Computed values

Crystal, Symmetry, Case, Method, Remark, Result
BiInScO₂, I4mm, -, OFR2, -, cell volume per atom 17.9 Å^3/atom
InAu₂Y₃, P4/mmm, -, WC, -, formation energy -0.76 eV atom⁻¹
CuAgCl₆, R3̄, -, HSE06, "doubtful: a missing or small moment may come from starting with too little spin, or none", calculated band-gap energy 0.00 eV
half-Heusler PtHfGe, F4̄3m, +1.2% uniaxial deformation along [001], DD-PBE0, -, calculated band-gap energy 1.36 eV